| Formula | Case | Functional | Remark | C_Q(¹⁷O) [MHz] | Electric field gradient asymmetry parameter |
|---|---|---|---|---|---|
| amorphous InGaZnO4 of low density (4.75 g/cm³) | O atom (bonded to 4 Zn at 1.95 to 2.03 Å), defect-free, quenched sample 2 | r2SCAN meta-GGA | such values missed their lab check; a learned potential made the glass | 3.13 | 0.52 |